Computed values

[r2SCAN] MgCd3O4 (Cm): calculated VBM–CBM gap = 0.74 eV